Computed values

With r2SCAN, we obtain for Ga3AlN4 in Pm a maximum thickness-shear electromechanical coupling coefficient k² of 2.6 %, a largest effective transverse piezoelectric coefficient of a clamped film of 0.68 C m⁻² and a max. energy harvesting FoM of 5.1 GPa.
Calculations on Ag1 Ba1 Pd1 Sr1 in Amm2 with r2SCAN yield a plasma frequency of 3.5 eV, a root-mean-square Fermi velocity of 0.58 ×10⁶ m/s, a sum of the spin-up and spin-down DOS at the Fermi energy of 0.44 per eV per atom, an electron–phonon coupling constant λ of 0.19, an electron–phonon transport coupling constant λtr of 0.20 and an energy below which phonons contribute 50% of the transport coupling constant λtr of 7.9 meV.